DFT results

With r²SCAN, we obtain for the Ba₈ZrTi₇O₂₄(100) surface in I4mm (remark: with the H2O split) an adsorption energy of H2O on a metal or metalloid ion of -1.23 eV and an adsorption energy of H2O on a metal or metalloid ion less that of NH3 of -0.19 eV.
Calculations on the CdZn₂O₃(010) surface in Cc with r²SCAN yield an adsorption energy of H2O on a metal or metalloid ion of -1.30 eV, an adsorption energy of NH3 on a metal or metalloid ion of -1.30 eV and an adsorption energy of H2O on a metal or metalloid ion less that of NH3 of 0.00 eV.
Calculations on the cobaltous chromate(112) surface in Cmcm with r2SCAN+U yield an adsorption energy of H2O on a metal or metalloid ion of -0.79 eV, an adsorption energy of NH3 on a metal or metalloid ion of -1.15 eV and an adsorption energy of H2O on a metal or metalloid ion less that of NH3 of 0.36 eV.
With r²SCAN, we obtain for the BaSn₃O₄(101̄0) surface in P6̄2c an adsorption energy of H2O on a metal or metalloid ion of -0.78 eV, an adsorption energy of NH3 on a metal or metalloid ion of -0.68 eV and an adsorption energy of H2O on a metal or metalloid ion less that of NH3 of -0.09 eV.
Calculations on the (001) surface of Ruddlesden-Popper Sr3Fe2O6 in I4/mmm with r²SCAN (remark: with the H2O split) yield an adsorption energy of H2O on a metal or metalloid ion of -0.97 eV and an adsorption energy of H2O on a metal or metalloid ion less that of NH3 of -0.39 eV.
With r²SCAN, we obtain for the BaBi₂O₆(0001) surface in P3̄1m an adsorption energy of H2O on a metal or metalloid ion of -0.97 eV, an adsorption energy of NH3 on a metal or metalloid ion of -0.80 eV and an adsorption energy of H2O on a metal or metalloid ion less that of NH3 of -0.17 eV.
Calculations on the ZnGeTeO₆(0001) surface in P312 with r²SCAN yield an adsorption energy of H2O on a metal or metalloid ion of -1.11 eV, an adsorption energy of CO on a metal or metalloid ion of -0.67 eV and an adsorption energy of CO on a metal or metalloid ion less that of H2O of 0.45 eV.
With r²SCAN, we obtain for the Ca₆SnO₈(100) surface in Fm3̄m (remark: with the H2O split) an adsorption energy of H2O on a metal or metalloid ion of -1.04 eV and an adsorption energy of H2O on a metal or metalloid ion less that of NH3 of -0.43 eV.
With r2SCAN+U, we obtain for the (001) surface of Rb2MnV2O7 in P42/mnm an adsorption energy of H2O on a metal or metalloid ion of -0.86 eV, an adsorption energy of NH3 on a metal or metalloid ion of -0.59 eV and an adsorption energy of H2O on a metal or metalloid ion less that of NH3 of -0.27 eV.
Calculations on the Ga₄NbO₈(201̄) surface in C2/m with r²SCAN (remark: with the H2O split) yield an adsorption energy of H2O on a metal or metalloid ion of -1.51 eV and an adsorption energy of H2O on a metal or metalloid ion less that of NH3 of 0.08 eV.
With r2SCAN+U, we obtain for the alpha-MnMoO4-type chromium(III) vanadate(110) surface an adsorption energy of H2O on a metal or metalloid ion of -1.02 eV, an adsorption energy of NH3 on a metal or metalloid ion of -1.34 eV and an adsorption energy of H2O on a metal or metalloid ion less that of NH3 of 0.32 eV.
With r²SCAN, we obtain for the Li₄AlSbO₆(101̄) surface in C2 an adsorption energy of H2O on a metal or metalloid ion of -0.63 eV, an adsorption energy of CO on a metal or metalloid ion of -0.23 eV and an adsorption energy of CO on a metal or metalloid ion less that of H2O of 0.40 eV.
Calculations on the Magnéli phase tetravanadium heptoxide(120) surface with r2SCAN+U yield an adsorption energy of H2O on a metal or metalloid ion of -1.59 eV, an adsorption energy of CO on a metal or metalloid ion of -1.01 eV and an adsorption energy of CO on a metal or metalloid ion less that of H2O of 0.57 eV.
Calculations on the (110) surface of Hf3SnO8 in P1 (on: cation) with r²SCAN (remark: with the H2O split) yield an adsorption energy of H2O on a metal or metalloid ion of -2.04 eV.
Calculations on the Mn₃WO₆(011̄2) surface in R3̄ (on: cation) with r2SCAN+U (remark: with the H2O split) yield an adsorption energy of H2O on a metal or metalloid ion of -1.75 eV and an adsorption energy of H2O on a metal or metalloid ion less that of NH3 of -0.48 eV.
With r²SCAN, we obtain for the ordered Hf₀.₈₇₅Ti₀.₁₂₅O₂(113̄) surface in P1̄ (remark: with the H2O split) an adsorption energy of H2O on a metal or metalloid ion of -1.94 eV and an adsorption energy of H2O on a metal or metalloid ion less that of NH3 of -0.40 eV.
Calculations on the monoclinic Sr₂MnMoO₆(010) surface with r²SCAN (remark: with the H2O split) yield an adsorption energy of H2O on a metal or metalloid ion of -1.72 eV and an adsorption energy of H2O on a metal or metalloid ion less that of NH3 of -0.90 eV.
With r2SCAN+U, we obtain for the Mg₄Mo₃O₁₂(001) surface in Pnma an adsorption energy of H2O on a metal or metalloid ion of -1.35 eV, an adsorption energy of CO on a metal or metalloid ion of -0.51 eV and an adsorption energy of CO on a metal or metalloid ion less that of H2O of 0.84 eV.
With r²SCAN, we obtain for the delafossite PrCuO₂(011̄2) surface an adsorption energy of H2O on a metal or metalloid ion of -0.85 eV, an adsorption energy of NH3 on a metal or metalloid ion of -0.82 eV and an adsorption energy of H2O on a metal or metalloid ion less that of NH3 of -0.02 eV.
With r2SCAN+U, we obtain for the monoclinic sodium nickel dioxide(101̄) surface an adsorption energy of H2O on a metal or metalloid ion of -0.66 eV, an adsorption energy of NH3 on a metal or metalloid ion of -0.43 eV and an adsorption energy of H2O on a metal or metalloid ion less that of NH3 of -0.23 eV.